Simulation summary

According to LAK, TaVO4 (P-42_1m) has a total magnetic moment per atom of 0.33 μB/atom.